First-principles data

Q: What does r2SCAN meta-GGA give for a dilute Cu dopant in ScHfTaNbC4 (#10)?
A: The E_sol(Cu) is 2.68 eV, the dissolution energy of copper at saturation is 2.68 eV, the change in crystal volume on incorporating a single copper impurity is 9.2 Å^3 and the change in heat of solution ΔH_sol on going from the elemental reference to saturation is 0.00 eV.

Q: What does r²SCAN+rVV10 give for a HgBe3Te4(010) slab (#31)?
A: The surface formation energy is 0.42 J/m².

Task: estimate the r2SCAN meta-GGA result for LiTlSe2 (#122).
Answer: B0 31 GPa

Q: What does r²SCAN+rVV10 give for chalcopyrite Ga2SbAs?
A: The donor level depth EC − ED (hydrogenic model) is 2.4 meV, the effective Bohr radius of a hydrogenic donor is 196.8 Å and the effective static dielectric constant seen by a point charge is 15.1.

Q: What does PBE0 give for MnAl30GeO48 (P1) (remark: the magnetic order is undecided)?
A: The magnetic moment is 0.06 μB/atom.

Q: What does r²SCAN+rVV10 give for RbAgF4 (#140)?
A: The mass density is 4.26 g/cm³, the E_compound − E_competing phases is 14 meV atom⁻¹ and the cohesive energy Ec is 3.17 eV/atom.

Task: estimate the r2SCAN meta-GGA result for Y3SiN4F (I4/mcm).
Answer: mass density 5.63 g/cm³, E_compound − E_competing phases 81 meV atom⁻¹ and cohesive energy Ec 6.21 eV/atom

Task: estimate the r2SCAN meta-GGA result for NaIr5P3 (P4/nmm).
Answer: volume per atom 15.3 Å³ per atom

Q: What does r²SCAN+D4 give for W12Te2Se11S11 (P31m)?
A: The B0 is 50 GPa.

Q: What does r²SCAN+rVV10 give for Ta3S2 (#139)?
A: The modulus of elasticity in shear is 64 GPa and the E is 151 GPa.

Q: What does HSE06 hybrid DFT give for K2BeS2 (Ibam)?
A: The calculated bandgap energy is 4.31 eV.

Q: What does r²SCAN+rVV10 give for a LaAcN2(010) slab (#33)?
A: The EA (semi-local DFT) is 1.10 eV and the semilocal ionisation potential IP = E_vac − EV is 1.88 eV.

Q: What does r2SCAN meta-GGA give for CsKCu2TeS (#59)?
A: The volume per atom is 34.2 Å³ per atom.

Task: estimate the r²SCAN+rVV10 result for La31YCTe23 (#1).
Answer: mass density 7.01 g/cm³, E_compound − E_competing phases 65 meV atom⁻¹, cohesive energy Ec 5.05 eV/atom and density of states at the Fermi energy 0.42 per eV per atom

Q: What does r2SCAN meta-GGA give for a LiBaSrMg2AlN4(100) slab (#11)?
A: The surface formation energy is 0.87 J/m².

Q: What does r2SCAN meta-GGA give for ErPt2 (Fd-3m)?
A: The mass density is 16.88 g/cm³, the E_compound − E_competing phases is 58 meV atom⁻¹ and the density of states at the Fermi energy is 0.53 per eV per atom.

Task: estimate the r2SCAN meta-GGA result for WMo2B2 (#127).
Answer: magnetic moment 0.00 μB/atom

As measured, ZnTi1.5O4 (alloy, spinel, Fd-3m) has a density of 4.52 g/cm³ (X-ray density).
Task: estimate the HSE06 hybrid DFT result for Zn2Ti3O8 (#156).
Answer: calculated lowest direct bandgap 4.63 eV, mass density 4.05 g/cm³ and E_compound − E_competing phases 142 meV atom⁻¹

Task: estimate the r²SCAN+rVV10 result for Li2Ba2AgAsTe2 (#164).
Answer: volume per atom 29.3 Å³ per atom

Q: What does r2SCAN meta-GGA give for Fe4Pt5 (#139)?
A: The mass density is 15.58 g/cm³, the E_compound − E_competing phases is 53 meV atom⁻¹, the cohesive energy Ec is 5.51 eV/atom and the density of states at the Fermi energy is 0.66 per eV per atom.

Task: estimate the DFT (PBEsol) result for Au6AlSe2 (#11).
Answer: formation energy from the elements -0.11 eV/atom

Q: What does the study of a defect in HSE06 (with r²SCAN's lattice and size correction) give for hydrogen at an interstitial site (H_i) in AlSb (aluminium antimonide) (#216)?
A: The donor ionisation energy EC − ED calculated with HSE06 is 1.00 eV, the defect acceptor ionization energy EA − EV calculated with HSE06 is 0.77 eV, the HSE06-calculated depth ΔE of the deepest defect level from the closer of Ec and Ev is 0.77 eV and the HSE06 defect formation energy of interstitial hydrogen in the +1 charge state (Fermi level at the VBM, H2 gas reservoir) is 1.24 eV.

Q: What does r2SCAN meta-GGA give for LuBi3O6 (R-3)?
A: The mass density is 8.83 g/cm³, the E_compound − E_competing phases is 67 meV atom⁻¹ and the cohesive energy Ec is 4.68 eV/atom.

Task: estimate the the study of doping limits (r²SCAN, against HSE06's band edges) result for Zn2SeS (#33).
Answer: p-type dopability limit above the valence band edge -0.43 eV and n-type Fermi-level pinning position below the conduction band edge 0.07 eV

Task: estimate the r2SCAN meta-GGA result for Fe5NiAl4 (#160).
Answer: magnetic moment 0.00 μB/atom

Q: What does RPBE give for a ZrIrAl(210) slab (#62)?
A: The RPBE-calculated nitrogen adsorption energy ΔE_N* is -0.81 eV.

Task: estimate the r2SCAN meta-GGA result for a ScZr3N4(100) slab (#221).
Answer: DFT-r2SCAN adsorption energy of atomic hydrogen -0.37 eV, OH adsorption energy (r2SCAN) -1.87 eV and r²SCAN adsorption energy difference ΔE_H − ΔE_OH 1.50 eV

When SiC (phase not stated) is measured, the formation enthalpy is -15 kcal/mol, or -0.325 eV/atom (298 K).
Q: What does HSE06+D3 give for 2H-carborundum?
A: The formation energy from the elements is -0.35 eV/atom.

Q: What does r²SCAN+rVV10 give for GaAl5Sb4As2 (#115)?
A: The volume per atom is 26.8 Å³ per atom.

As measured, MnO2 (β) has a band gap of 0.26 eV (thermal gap from intrinsic conduction, intrinsic conductivity vs temperature).
Task: estimate the r²SCAN+U result for gamma-MnO2 (C2/m).
Answer: calculated bandgap energy 1.16 eV

Q: What does r2SCAN meta-GGA give for Rb4Sc14Se14S7 (#12)?
A: The mass density is 3.95 g/cm³, the E_compound − E_competing phases is 26 meV atom⁻¹, the cohesive energy Ec is 4.94 eV/atom and the density of states at the Fermi energy is 0.28 per eV per atom.

Q: What does r2SCAN meta-GGA give for Na6LiAl3Ge2O12 (#10)?
A: The formation energy from the elements is -2.36 eV/atom.